First-principles data

We ran r²SCAN+rVV10 on Cu$_{2}$CdIn$_{2}$Se$_{5}$ [Cm] and found that its shortest Cu–Se distance is 2.39 Å, its shortest In–Se distance is 2.58 Å and its shortest Cd–Se distance is 2.60 Å.